First-principles data

Formula  Case  Method  Remark  Result
gaseous Si(NMe2)2(OEt)  name: bis(dimethylamido)(ethoxo)silicon  G0W0@ωB97X-D3(BJ)//ωB97X-D3(BJ)  not checked against measurements  binding energy of occupied level 7, counted from the highest, with levels of like energy grouped 13.1 eV; binding energy of occupied level 8, counted from the highest, with levels of like energy grouped 13.3 eV; binding energy of occupied level 9, counted from the highest, with levels of like energy grouped 13.8 eV; binding energy of occupied level 10, counted from the highest, with levels of like energy grouped 13.8 eV; binding energy of occupied level 11, counted from the highest, with levels of like energy grouped 14.4 eV; binding energy of occupied level 12, counted from the highest, with levels of like energy grouped 15.0 eV
Ru(0001)-(2×2)-O (hcp hollow, 1/4 ML)  band of the torsion of CH3 bonded to C (mixed with the motion of the slab's own bonds; one mode per cell) at the reacting site after the step ZnEt2 → ZnEt* + Et*, 1.0 nm² cell  r2SCAN+rVV10  such values missed their lab check in r2SCAN+rVV10; the product may have lower forms  ω_harm 301 cm-1; harmonic frequency with H replaced by D 266 cm-1